Calculated properties

Task: estimate the HSE result for LaTaO4 (space group P-4m2).
Answer: calculated band-gap energy 3.50 eV

Q: What does r²SCAN give for cubic Mo4GaSe8?
A: The calculated band-gap energy is 0.00 eV.